V12Sn3Bi (space group Pmmm, orthorhombic) by r2SCAN → worst-axis ρ0λ 34.2 ×10⁻¹⁶ Ω m²
Na2SrPuBr8 (space group P2/m, monoclinic) by r2SCAN+rVV10 → volume per atom 33 Å3/atom